Computed values

Crystal  Space group  Functional  Result
ZrFePt2  P4/mmm  r2SCAN  Zr-projected spin moment magnitude from a calculation with spin-orbit coupling 0.35 Bohr magnetons; Fe-projected spin moment magnitude from a calculation with spin-orbit coupling 2.72 Bohr magnetons; net spin magnetic moment including spin–orbit interaction 2.09 μB per formula unit
Na3PuHf2Te6  C2/m  r²SCAN+rVV10  Pu-projected spin moment magnitude from a calculation with spin-orbit coupling 5.03 Bohr magnetons; Hf-projected spin moment magnitude from a calculation with spin-orbit coupling 0.37 Bohr magnetons
KTl2UBr6  R3  r²SCAN+U  U-projected spin moment magnitude from a calculation with spin-orbit coupling 2.68 Bohr magnetons; net spin magnetic moment including spin–orbit interaction 2.90 μB per formula unit
LiWF5  C2/c  r²SCAN+U  W-projected spin moment magnitude from a calculation with spin-orbit coupling 0.89 Bohr magnetons
BaLaPuO6  P-31c  r2SCAN  Pu-projected spin moment magnitude from a calculation with spin-orbit coupling 1.06 Bohr magnetons; net spin magnetic moment including spin–orbit interaction 0.96 μB per formula unit
Sc4Ge2Sb  I-42d  r2SCAN  Sc-projected spin moment magnitude from a calculation with spin-orbit coupling 0.16 Bohr magnetons; net spin magnetic moment including spin–orbit interaction 1.02 μB per formula unit
BiCm3O3  C2/m  r2SCAN  absolute local spin moment on curium including SOC 6.12 Bohr magnetons
PbCrSeO6  C2  r2SCAN  Cr-projected spin moment magnitude from a calculation with spin-orbit coupling 1.61 Bohr magnetons
CsTlPu2Cl8  P2/m  r²SCAN+rVV10  Pu-projected spin moment magnitude from a calculation with spin-orbit coupling 4.50 Bohr magnetons
NaSrPuCl6  P-31c  r²SCAN+rVV10  Pu-projected spin moment magnitude from a calculation with spin-orbit coupling 4.55 Bohr magnetons; net spin magnetic moment including spin–orbit interaction 4.86 μB per formula unit
TlRu2O8  C2/m  r2SCAN  Ru-projected spin moment magnitude from a calculation with spin-orbit coupling 0.20 Bohr magnetons; net spin magnetic moment including spin–orbit interaction 0.99 μB per formula unit
YPuCl6  C2  r²SCAN+rVV10  Pu-projected spin moment magnitude from a calculation with spin-orbit coupling 4.54 Bohr magnetons; net spin magnetic moment including spin–orbit interaction 4.85 μB per formula unit
AcCoRhO6  P312  r²SCAN+U  Co-projected spin moment magnitude from a calculation with spin-orbit coupling 0.19 Bohr magnetons; Rh-projected spin moment magnitude from a calculation with spin-orbit coupling 1.04 Bohr magnetons; O-projected spin moment magnitude from a calculation with spin-orbit coupling 0.20 Bohr magnetons
TaV2Te6  C2/m  r²SCAN+rVV10  V-projected spin moment magnitude from a calculation with spin-orbit coupling 1.75 Bohr magnetons
ScHfZnIn  P4mm  r2SCAN  Sc-projected spin moment magnitude from a calculation with spin-orbit coupling 0.22 Bohr magnetons; net spin magnetic moment including spin–orbit interaction 0.24 μB per formula unit
NaLi2USe4  I4/mmm  r2SCAN  U-projected spin moment magnitude from a calculation with spin-orbit coupling 1.21 Bohr magnetons